Calculated properties

| Compound | Space group | Method | Calculated lowest direct band gap minus fundamental band gap from the optimally tuned hybrid [eV] |
|---|---|---|---|
| rhombohedral YOF | R-3m | an optimally tuned hybrid (PBE-based, with a spin-orbit correction) | 0.00 |
| Cs2LiYF6 (cesium lithium yttrium fluoride) | Fm-3m | an optimally tuned hybrid (PBE-based, with a spin-orbit correction) | 0.00 |
| NaCaSb (sodium calcium antimonide) | F-43m | an optimally tuned hybrid (PBE-based, with a spin-orbit correction) | 0.34 |
| CaMg4ZnP4 (calcium magnesium zinc phosphide) | P3m1 | an optimally tuned hybrid (PBE-based, with a spin-orbit correction) | 0.42 |
| copper tungsten selenide | I-42m | an optimally tuned hybrid (PBE-based, with a spin-orbit correction) | 0.25 |
| rubidium stannate | Cmcm | an optimally tuned hybrid (PBE-based, with a spin-orbit correction) | 0.00 |
| Ba2TeF2 | I4/mmm | an optimally tuned hybrid (PBE-based, with a spin-orbit correction) | 0.01 |
| chalcopyrite silver indium sulfide | - | an optimally tuned hybrid (PBE-based, with a spin-orbit correction) | 0.00 |